DFT results

| Compound | Symmetry | System | lab value | Functional | Remark | Ionization potential [eV] |
|---|---|---|---|---|---|---|
| hexagonal ordered Sn0.25Si0.25Ge0.5(10-10) surface | #186 | 14.3 Å film, hydrogen-capped | - | PBEsol | - | 4.28 |
| In3NAsSb | P3m1 | (11-20) surface, 8.3 Å film | - | r2SCAN | - | 4.92 |
| orthorhombic HInO2(100) surface | #31 | 9.9 Å film | - | AM05 | - | 6.40 |
| WSSe | - | neutral Se vacancy in a sheet, 36-atom cell | - | PBEsol | doubtful | 5.81 |
| monoclinic ordered Mg0.8Zn0.2O(100) surface | #12 | 12.9 Å film | - | r2SCAN | - | 4.43 |
| monoclinic LiAsSe2(110) surface | #12 | 5.4 Å film | - | PBEsol | - | 5.16 |
| ZrHfO4 | P21/m | (010) surface, 6.9 Å film | - | PBEsol | - | 6.87 |
| rhombohedral CdCl2 | #166 | nanosheet, 1 layer | - | LDA | - | 8.30 |
| monoclinic GeP | #12 | nanosheet, 2 layers | - | LDA | - | 5.09 |
| MoSe2 | - | sheet | - | HSE06 | - | 5.74 |
| monoclinic SnSSe | #12 | nanosheet, 1 layer | - | HSE06@PBE | - | 6.61 |
| In2SbAs | P-4m2 | (100) surface, 20.4 Å film | - | PBE | - | 4.56 |
| orthorhombic ordered InBr0.5I0.5(010) surface | #38 | 9.3 Å film | - | HSE06 | - | 5.19 |
| orthorhombic TiCrO4(100) surface | #31 | 7.3 Å film | - | WC | - | 5.28 |
| orthorhombic GeO2(110) surface | #20 | 4.4 Å film | - | HSE06@PBE | - | 9.66 |
| monoclinic GeSi2N4(010) surface | #11 | 7.4 Å film | - | PBEsol | - | 5.89 |
| ordered GaSe0.5S0.5 | - | nanosheet | - | PBE | - | 5.51 |
| hexagonal ordered CaCl1.5Br0.5(11-20) surface | #187 | 7.1 Å film | - | PBE+D3(BJ) | - | 6.14 |
| orthorhombic ordered Ta0.5Nb0.5As0.5P0.5(010) surface | #44 | 3.4 Å film | - | PBE | - | 4.85 |
| trigonal GePbCSn(11-20) surface | #156 | 8.1 Å film | - | PBEsol | - | 4.52 |
| sphalerite-type CdSe(110) surface | - | 10.8 Å film | CdSe (phase not stated): ionisation energy 6.62 eV (single crystal, (110) face, 1x1 surface) | PBEsol | - | 5.65 |
| monoclinic Ga2Al2SiO8(001) surface | #12 | 7.5 Å film | - | PBE0 | - | 8.09 |
| monoclinic ordered Ge0.5Si0.5O2(001) surface | #14 | 4.7 Å film | - | HSE06@PBE | - | 9.59 |
| orthorhombic HfO2(100) surface | #29 | 10.5 Å film | - | HSE06@PBE | - | 8.30 |